First-principles data

compound  symmetry  method  result  expt.
LuIrSn  #189  r2SCAN  lattice parameter a 7.471 Å; unit-cell parameter c 3.759 Å; ρ_calc 13.32 g/cm³; average distance from each atom to its closest neighbor 2.816 Å; shortest interatomic distance 2.733 Å  a = 7.45, c = 3.75 Å (Fe2P type)
PbSn5Se6  #12  r2SCAN  lattice parameter a 7.402 Å; cell length b 12.82 Å; unit-cell parameter c 7.399 Å; ρ_calc 6.397 g/cm³; average distance from each atom to its closest neighbor 2.991 Å; conventional unit-cell parameter β 109.5 degrees  -